According to r2SCAN meta-GGA, fluorite-type LaH2 (Fm-3m) (-0.5% biaxial strain in the (001) plane) (remark: without LO-TO splitting) has a highest zone-center phonon frequency of 967 cm⁻¹.

At the GGA-PBEsol level, Cu3Ir (Pm-3m) shows a volume of 12.0 Å³ per atom.